Calculated properties

* GaMn7Na32O32 (space group P1, triclinic): r2SCAN+U (remark: the magnetic order is undecided) max. atomic moment 2.39 μB, net magnetization 0.24 T, energy of the lowest non-ferromagnetic order relative to the ferromagnetic state 0.0 meV per magnetic atom
* Ni12Fe3W (space group P4/mmm, tetragonal): r²SCAN (remark: the magnetic order is undecided) max. atomic moment 3.24 μB, net magnetization 0.00 T, modulus of the electron spin polarization P(EF) 0.00 %, energy of the lowest non-ferromagnetic order relative to the ferromagnetic state -3 meV per magnetic atom